Calculated properties

We ran HSE06 hybrid DFT on Rb3AgI2 (space group I4/mmm) and found that its calculated band gap is 2.19 eV.
When Y2CdGe2 (space group No. 127) is calculated with HSE06 hybrid DFT, the calculated band gap is 0.00 eV.